Q: What does HSE give for Ag2HfSe3 in C2/m?
A: The D_calc is 7.233 g/cm³, the mean nearest-neighbor separation is 2.582 angstrom, the a is 20.02 angstrom, the b is 3.938 angstrom, the length of lattice vector c is 7.351 angstrom and the β (conventional cell) is 90.69 deg.

Q: What does LDA give for SrSbS4 in P-1 (-1.5% biaxial strain in the (001) plane)?
A: The effective mass of electrons is 0.56 mₑ.

Task: estimate the GGA-PBEsol result for BaMoO4 in I41/a, no. 88 (at 16 GPa).
Answer: harmonic mean of the directional hole effective masses 2.531 mₑ

Q: What does MS1 give for Ba2TiGeO6 in P4/mmm?
A: The effective mass of electrons is 0.38 mₑ.

Q: What does HSEsol give for ordered Sn0.6Ge0.4 in Cm, no. 8 ([100], [010] shear strain component = +1.2%)?
A: The calculated E_gap is 0.00 eV.

Q: What does r²SCAN+rVV10 give for La12PdAuIn4 in P-62m?
A: The D(E) averaged from about 0.4 eV below to about 0.4 eV above E_F is 1.128 states/eV per atom.

Q: What does WC give for InBiS2 in R-3m (+2.4% biaxial strain in the (0001) plane, other dimensions held)?
A: The calculated E_gap is 0.00 eV.

Q: What does r²SCAN give for Yb2CN2Cl2 in C2/m, no. 12?
A: The bulk elastic modulus is 65 GPa.